Ni₄Pd₄Cu in #139 | PBEsol | calculated band gap: 0.00 eV
B₂O₃ in #9 | HSE06 | calculated band gap: 10.27 eV; vs experiment: B2O3 (amorphous): optical gap 7.2 eV (UV absorption edge)
Cu₂MgSnS₄ in #121 | HSE06 | calculated band gap: 1.51 eV; vs experiment: band gap 1.6 eV
K₂HgTe₂ in #122 | r2SCAN+rVV10 | calculated band gap: 1.16 eV
TiO(SO3) in P212121 | r2SCAN+U+rVV10 | calculated band gap: 2.28 eV
BaMg₂Sb₂ in #164 | HSE06 | calculated band gap: 1.36 eV
keatite (SiO2) in P43212 | PBE0 | calculated band gap: 8.33 eV; vs experiment: SiO2 (amorphous, fused silica): band gap 8.9 eV
Th₄Pt₄CdPb in #83 | r2SCAN | calculated band gap: 0.00 eV